First-principles data

- Si dangling orbital (•Si≡Ge2Si) in the near-interface region of HfO2/SiO2 on (001)-oriented Si0.75Ge0.25 strained to the Si lattice, d = 0.6 Å from interface 4 into Si0.75Ge0.25, lower Si0.75Ge0.25(001)/SiO2 interface: HISS (remark: one site in one model; one charge is only metastable; the same calculation in HSE06 failed its lab check on Si and SiC) +1/0 trap level above the Si0.75Ge0.25 valence band edge -0.25 eV
- (CH3)3CN/MoSi2(112) adsorption system (tetragonal phase, Si-terminated, 16.9 Si/nm² preadsorbed), periodic surface cell of 1.24 square nanometres: rev-vdW-DF2 (remark: this method missed its lab check on clean surfaces; the surface itself rearranges; the layer rearranges into a lower form than its reference) formation energy E_f with respect to gaseous CH4, NH3 and H2 1.40 eV, adsorption energy relative to that on the clean surface (positive = destabilized) -0.30 eV